Simulation summary

reaction Hf(MeCp)* → Hf(cyclo[C(CH2)CHCHCHCH])* + H* on Hf/N-terminated HfN(100) by r²SCAN+rVV10//rev-vdW-DF2 (remark: the same calculation in rev-vdW-DF2 missed its lab check; the barrier may be too low, as DFT didn't follow the whole path) => forward activation barrier from the adsorbed reactant 0.92 eV
reaction Ru(cymene)(chd)* → Ru(cyclo[CH2CHCHCHCHCH])(cymene)* + H* on Ru(10-15) precovered with 5.9 O per nm², 1.69 nm² cell, chd: 1,3-cyclohexadiene, cymene: p-cymene by rev-vdW-DF2 (remark: this method missed its lab check on clean surfaces' barriers; the layer rearranges into a higher form than its reference, and a lower one may exist; an adsorbate's ring lies on the surface, and has nearly left its metal; an adsorbed state may be short-lived; it may split as it lands; the barrier may be far too high, as the path may not begin at the reactant's lowest pose; the search may have missed a lower arrangement of the layer) => forward activation barrier from the adsorbed reactant 0.66 eV
decomposition of adsorbed Ir(acac)3 to adsorbed Ir(acac)2 and adsorbed acetylacetonate on the iridium (211) surface precovered with 2.2 boron atoms per square nanometer, 1.82 nm² cell, acac: acetylacetonate by r²SCAN+rVV10//rev-vdW-DF2 (remark: the same calculation in rev-vdW-DF2 missed its lab check on clean surfaces' barriers; DFT didn't follow the whole path) => forward activation barrier from the adsorbed reactant 0.77 eV, transition-state energy referenced to the vapour-phase reactant -2.95 eV
bond scission of adsorbed BHCl that gives BCl* and H* on rhodium (100) by rev-vdW-DF2 (remark: this method missed its lab check; the saddle is mainly another motion than the bond's breaking) => forward activation barrier from the adsorbed reactant 0.16 eV
the reaction CH3CH2I* → CH2CH2I* + H* on Mo(110) precovered with 5.3 Br per nm², 1.12 nm² cell by r²SCAN+rVV10//rev-vdW-DF2 (remark: the same calculation in rev-vdW-DF2 missed its lab check on clean surfaces' barriers; the layer rearranges into a higher form than its reference, and a lower one may exist; the saddle is mainly another motion than the bond's breaking; further bonds break past the saddle) => forward activation barrier from the adsorbed reactant 0.46 eV
reaction iPr-amd* → CH3CH(CH3)NCCH3* + CH3CH(CH3)N* on Co/Si-terminated CoSi2(110), iPr-amd: N,N'-diisopropylacetamidinate by rev-vdW-DF2 (remark: this method missed its lab check) => forward activation barrier from the adsorbed reactant 0.70 eV
Br atom transfer from adsorbed SiH₂Br₂ to the Si-terminated Mo₅Si₃(110) surface, leaving SiH₂Br* by optB88-vdW//rev-vdW-DF2 (remark: the same calculation in rev-vdW-DF2 missed its lab check; it probably has a faster way to split) => forward activation barrier from the adsorbed reactant 0.61 eV, transition-state energy referenced to the vapour-phase reactant -0.77 eV
the reaction SiICH3* → SiCH3* + I* on Mo/Si-terminated tetragonal MoSi2(110) by RPBE//rev-vdW-DF2 (remark: the saddle has no imaginary mode on a rigid slab) => forward activation barrier from the adsorbed reactant 0.03 eV
the reaction Al(N(CH3)2)F2* → AlF2* + N(CH3)2* on Al-terminated Ni2Al3(10-11) by rev-vdW-DF2 (remark: this method missed its lab check; the barrier may be far too high, as the path may not begin at the reactant's lowest pose) => forward activation barrier from the adsorbed reactant 1.07 eV, transition-state energy referenced to the vapour-phase reactant -1.83 eV
reaction Ru(EtCp)* → Ru* + (EtCp)* on Al/Ru-terminated RuAl(110) by rev-vdW-DF2 (remark: this method missed its lab check; DFT didn't follow the whole path) => forward activation barrier from the adsorbed reactant 2.02 eV
reaction Al(N(CH3)3)* → Al* + N(CH3)3* on Al/Cu-terminated η2-CuAl(001) (axes b < c < a) by rev-vdW-DF2 (remark: this method missed its lab check) => forward activation barrier from the adsorbed reactant 0.73 eV
Pt(CH₂)(CH₃)(CO)₂* → Pt(CH₃)(CO)₂* + CH₂* on Pt(111) by optB88-vdW//rev-vdW-DF2 (remark: the same calculation in rev-vdW-DF2 missed its lab check; a bond is so stretched that an adsorbate may be little more than its pieces; a ligand is bound by another atom than usual; the barrier may be far too high, as the path may not begin at the reactant's lowest pose) => forward activation barrier from the adsorbed reactant 0.63 eV
the reaction Al(CH3CH(CH2)CH3)2(EtCp)* → Al(CH3CH(CH2)CH3)2* + (EtCp)* on Al-terminated NiAl(100) by rev-vdW-DF2 (remark: this method missed its lab check; a bond is so stretched that an adsorbate may be little more than its pieces; an adsorbate's ring lies on the surface, and has nearly left its metal; the path may not begin at the reactant's pose; further bonds break past the saddle) => forward activation barrier from the adsorbed reactant 0.61 eV
reaction Si₂Cl₆* → SiCl₂SiCl₃* + Cl* on Si-terminated NiSi₂(111) precovered with 5.2 CH₂CHCH₂ per nm², in-plane cell area 1.15 nm² by optB88-vdW//rev-vdW-DF2 (remark: the same calculation in rev-vdW-DF2 missed its lab check on clean surfaces' barriers; the surface itself rearranges; the layer has a lower arrangement that the search missed; the search may have missed a lower arrangement of the layer; the barrier may be too low, as DFT didn't follow the whole path) => forward activation barrier from the adsorbed reactant 2.15 eV
SiHI₂* dissociation to SiI₂* + H* over Si-terminated HfSi(210) (lattice constants b < c < a) by RPBE//rev-vdW-DF2 (remark: an adsorbate has partly split) => forward activation barrier from the adsorbed reactant 0.50 eV
reaction SiH₃Cl* → SiH₃* + Cl* on Ni/Si-terminated NiSi(111) precovered with 1.9 (EtCp) per nm², in-plane cell area 1.54 nm² by RPBE//rev-vdW-DF2 (remark: an adsorbed state may be short-lived; the reactant is unbound in this method, so this means little) => forward activation barrier from the adsorbed reactant 0.16 eV
the reaction Ta(NH3)Cp(CO)2* → Ta(NH2)Cp(CO)2* + H* on N-terminated ε-TaN(10-11) by RPBE//rev-vdW-DF2 (remark: a bond is so stretched that an adsorbate may be little more than its pieces; a pose with a barely broken bond is lower) => forward activation barrier from the adsorbed reactant 0.84 eV
reaction MoO₂Br₂* → MoO₂Br* + Br* on Si-terminated Mo₃Si(110) precovered with 7.4 CH₃ per nm², in-plane cell area 1.35 nm² by rev-vdW-DF2 (remark: this method missed its lab check on clean surfaces' barriers; the surface itself rearranges; the layer rearranges into a higher form than its reference, and a lower one may exist; the layer has a lower arrangement that the search missed) => forward activation barrier from the adsorbed reactant 0.64 eV
reaction Al(iPr-amd)(CH3)* → Al(iPr-amd)* + CH3* on Al/Cu-terminated θ-CuAl2(101), iPr-amd: N,N'-diisopropylacetamidinate by rev-vdW-DF2 (remark: this method missed its lab check) => forward activation barrier from the adsorbed reactant 0.62 eV
reaction Si2Cl6* → 2 SiCl3* on Co/Si-terminated CoSi(100) precovered with 0.6 iPr-dad per nm², 1.56 nm² cell, iPr-dad: 1,4-diisopropyl-1,4-diazabutadiene by optB88-vdW//rev-vdW-DF2 (remark: the same calculation in rev-vdW-DF2 missed its lab check on clean surfaces' barriers; an adsorbed state may be short-lived; the saddle is mainly another motion than the bond's breaking; further bonds break past the saddle) => forward activation barrier from the adsorbed reactant 0.21 eV